Computed values

Crystal  Space group  Functional  Result
CuAs2  P21/c  r2SCAN meta-GGA  field gradient Vzz (Cu) 3.73 ×10²¹ V/m²; field gradient's asymmetry (Cu) 0.44; quadrupole coupling size (Cu) 19.8 MHz; highest NQR line (Cu) 10.2 MHz
KFe2I8  C2/m  r2SCAN+U+rVV10  field gradient Vzz (K) -0.98 ×10²¹ V/m²; field gradient's asymmetry (K) 0.21; quadrupole coupling size (K) 1.42 MHz; highest NQR line (K) 0.717 MHz; field gradient Vzz (Fe) 4.54 ×10²¹ V/m²; field gradient's asymmetry (Fe) 0.55